HSE gives Se substituting for O in K1 Na1 O2 Zn1 (C2/c) (25% Se) a calculated widest gap near the Fermi level of 2.888 eV and a calculated gap between filled and empty levels of 2.888 eV.
HSE predicts that Ga substituting for Hg in Hg1 Mg3 Se4 (P$\bar{4}$3m) (1 in 4) has a calculated widest gap near the Fermi level of 2.148 eV and a calculated gap between filled and empty levels of 0.000 eV.
HSE predicts that a neutral interstitial Li atom in Mg1 Se4 Te1 Zn4 (Cm) (30-atom cell) has a calculated widest gap near the Fermi level of 2.177 eV and a calculated gap between filled and empty levels of 0.000 eV.
PBEsol+U predicts that Co1 H2 K1 O5 P1 (Pmn2$_{1}$) has a calculated widest gap near the Fermi level of 2.552 eV and a calculated gap between filled and empty levels of 2.552 eV.
HSE predicts that Cd7 S8 Zn1 (Amm2) has a calculated widest gap near the Fermi level of 2.192 eV and a calculated gap between filled and empty levels of 2.192 eV.
GGA-PBEsol predicts that Ge7Si9 (Cm) has a calculated widest gap near the Fermi level of 0.394 eV and a calculated gap between filled and empty levels of 0.394 eV.
HSE gives Cd8 S5 Te3 (Cm) a calculated widest gap near the Fermi level of 0.806 eV and a calculated gap between filled and empty levels of 0.806 eV.
RS-DDH gives F6 Ta1 Tl1 (R$\bar{3}$) a calculated widest gap near the Fermi level of 8.298 eV and a calculated gap between filled and empty levels of 8.298 eV.